DFT results

Na2 Np1 Pa1 Te4 (P2/m) by r2SCAN+rVV10 -> largest local spin moment inside an integration sphere 3.91 μB
Al1 Bi2 Ni1 O6 (R3) by r2SCAN+U -> largest local spin moment inside an integration sphere 1.70 μB